orthorhombic Ba3O9SnTi2 (Cmmm) by PBEsol+U (remark: doubtful) -> directionally averaged hole effective mass (harmonic mean) 1.136 m0